amorphous Al88Sr12 oxynitride with 41% N; r²SCAN with HSE06's shift (remark: a learned potential made the glass); calculated Tauc gap: 4.21 eV; refractive index at 633 nm: 1.854
germanium-tellurium-selenium glass (14 at.% Ge, 78 at.% Te and 8 at.% Se); r²SCAN with HSE06's shift (remark: a learned potential made the glass); refractive index at 1550 nm: 4.442
Hf24.7Y5.8Zr3.8O65.7 glass; r²SCAN+rVV10 (remark: a learned potential made the glass); density: 8.476 g/cm³; Young's modulus: 144 GPa; mean coordination of the cations: 6.58; mean bond length: 2.153 Å; formation energy: -3.76 eV/atom
arsenic-tellurium-selenium glass (15 at.% As, 35 at.% Te and 50 at.% Se); r²SCAN with HSE06's shift (remark: a learned potential made the glass); refractive index at 1550 nm: 3.704
In26.5W7.1Sn1.8O64.6 glass; r²SCAN with HSE06's shift (remark: a learned potential made the glass); calculated Tauc gap: 3.22 eV; refractive index at 633 nm: 2.100
amorphous Ti22Zr16Ta11Te51 oxide; r²SCAN (remark: a learned potential made the glass); static dielectric constant: 21.5
germanium-antimony-tellurium-selenium glass (15 at.% Ge, 10 at.% Sb, 24 at.% Te and 51 at.% Se); r²SCAN with HSE06's shift (remark: a learned potential made the glass; this method failed a lab check: Tauc gap, between like materials); calculated Tauc gap: 1.06 eV
ITO glass (In:Sn = 61:39); r²SCAN (remark: a learned potential made the glass); static dielectric constant: 15.8
Hf23.1Si4Al3.7Nb2.7O66.5 glass; r²SCAN with HSE06's shift (remark: a learned potential made the glass); calculated Tauc gap: 4.74 eV; refractive index at 633 nm: 1.995
germanium-antimony-tellurium glass (21 at.% Ge, 26 at.% Sb and 53 at.% Te); r²SCAN with HSE06's shift (remark: a learned potential made the glass); refractive index at 1550 nm: 5.024
Si32.1Ca7.5O37.4N22.9 glass; r²SCAN (remark: a learned potential made the glass); static dielectric constant: 8.02
Hf29.2La6.4O57.3N7.1 glass; r²SCAN (remark: a learned potential made the glass); static dielectric constant: 22.6
Ti17.6Nb11.3Hf2.5O68.6 glass; r²SCAN with HSE06's shift (remark: a learned potential made the glass); calculated Tauc gap: 4.13 eV; refractive index at 633 nm: 2.314
germanium-antimony-selenium glass (44 at.% Ge, 25 at.% Sb and 31 at.% Se); r²SCAN+rVV10 (remark: a learned potential made the glass); density: 5.165 g/cm³; Young's modulus: 36.8 GPa; mean coordination: 3.20; mean bond length: 2.574 Å; formation energy: -0.00311 eV/atom
amorphous Si94Al6 oxide; a learned potential; density: 2.193 g/cm³; number density: 65.88 atoms/nm³; mean coordination of the cations: 3.995
germanium-arsenic-tellurium glass (27 at.% Ge, 31 at.% As and 42 at.% Te); r²SCAN with HSE06's shift (remark: a learned potential made the glass; this method failed a lab check: Tauc gap, between like materials); calculated Tauc gap: 0.667 eV
Ta16Ge14.7O69.3 glass; r²SCAN+rVV10 (remark: a learned potential made the glass); density: 5.779 g/cm³; Young's modulus: 74.2 GPa; mean coordination of the cations: 4.88; mean bond length: 1.867 Å; formation energy: -2.43 eV/atom
amorphous Hf52La37Al11 oxide; r²SCAN+rVV10 (remark: a learned potential made the glass); density: 7.519 g/cm³; Young's modulus: 112 GPa; mean coordination of the cations: 6.32; mean bond length: 2.245 Å; formation energy: -3.71 eV/atom
amorphous Sn61In39 oxide; r²SCAN with HSE06's shift (remark: a learned potential made the glass); calculated Tauc gap: 2.07 eV; refractive index at 633 nm: 2.118
amorphous Sr40Ta38Hf22 oxide; r²SCAN (remark: a learned potential made the glass); static dielectric constant: 14.2
amorphous Ge45Ga16Se39; r²SCAN with HSE06's shift (remark: a learned potential made the glass; this method failed a lab check: Tauc gap, between like materials); calculated Tauc gap: 0.785 eV
Ta14.8Zr10.9W3.8O70.4 glass; r²SCAN (remark: a learned potential made the glass); static dielectric constant: 19.7
amorphous Fe68B22Ta5W5; r²SCAN (remark: a learned potential made the glass); density: 8.928 g/cm³; mean coordination: 12.1; mean bond length: 2.492 Å; formation energy: 0.0379 eV/atom
germanium-arsenic-antimony-tellurium glass (22 at.% Ge, 18 at.% As, 21 at.% Sb and 39 at.% Te); r²SCAN+rVV10 (remark: a learned potential made the glass); density: 5.552 g/cm³; Young's modulus: 26.2 GPa; mean coordination: 2.90; mean bond length: 2.704 Å; formation energy: 0.0654 eV/atom
germanium-antimony-tellurium-selenium glass (27 at.% Ge, 22 at.% Sb, 9 at.% Te and 42 at.% Se); r²SCAN+rVV10 (remark: a learned potential made the glass); density: 5.145 g/cm³; Young's modulus: 26.1 GPa; mean coordination: 2.83; mean bond length: 2.588 Å; formation energy: -0.101 eV/atom
amorphous Zn42Sn31Zr22In5 oxide; r²SCAN (remark: a learned potential made the glass); static dielectric constant: 17.1
Si20.4Al10.9Zr3.9O64.9 glass; r²SCAN with HSE06's shift (remark: a learned potential made the glass); calculated Tauc gap: 5.60 eV; refractive index at 633 nm: 1.602
La19.3Zr9.4Sr8.3Hf2.4O60.7 glass; r²SCAN with HSE06's shift (remark: a learned potential made the glass); calculated Tauc gap: 5.15 eV; refractive index at 633 nm: 2.026
amorphous Zr56La44 oxide; r²SCAN (remark: a learned potential made the glass); static dielectric constant: 24.8
amorphous Si58H42 at 2.069 g/cm³; r²SCAN+rVV10 (remark: a learned potential made the glass); Young's modulus: 74.4 GPa; mean coordination: 4.00; mean bond length: 2.319 Å; formation energy: 0.195 eV/atom; pressure: 5.0 GPa
In34.4Hf4.7O60.9 glass; r²SCAN+rVV10 (remark: a learned potential made the glass); density: 7.226 g/cm³; Young's modulus: 117 GPa; mean coordination of the cations: 5.75; mean bond length: 2.155 Å; formation energy: -2.05 eV/atom
tin-germanium-tellurium-selenium glass (11 at.% Sn, 30 at.% Ge, 29 at.% Te and 30 at.% Se); r²SCAN+rVV10 (remark: a learned potential made the glass); density: 5.201 g/cm³; Young's modulus: 23.9 GPa; mean coordination: 2.82; mean bond length: 2.623 Å; formation energy: -0.115 eV/atom